First-principles data

[LAK] ScInCrO₆ (#42) (remark: doubtful: it includes the strain energy of another functional's geometry): mixing energy relative to In₂CrO₆ and Sc₂CrO₆ in the I-42m structure = 14.53 meV atom⁻¹